Calculated properties

| crystal | symmetry | method | result |
|---|---|---|---|
| Hf3Pd3Cu2AuIn3 | Imm2, #44 | DFT (r2SCAN) | density 12.16 g/cm³; mean distance to the nearest neighbour 2.781 Å; lattice constant a 4.602 Å; lattice constant b 13.80 Å; lattice constant c 6.552 Å; mean distance from Cu to its 8 nearest neighbours 2.804 Å |
| HfCo2In | Immm | DFT (LDA) | net moment 0.2 μB per atom |